Calculated properties

adsorbate-free Mo(110), surface Mo atom (bonded to 10 Mo, and to Cl and Si of the adsorbate; 0.1 Å above the adsorbate-free surface's top heavy atom; one of 2 alike) beside intact adsorbed SiCl2, adsorbed at an areal density of 0.89/nm² by r2SCAN+rVV10 (remark: at best metastable, as a reacted form is lower) -> smallest bond length d(Mo–Mo) 2.68 angstrom, longest Mo–Mo bond length 3.18 angstrom, substrate–adsorbate bond distance d(Mo–Cl) 2.63 angstrom, substrate–adsorbate bond distance d(Mo–Si) 2.64 angstrom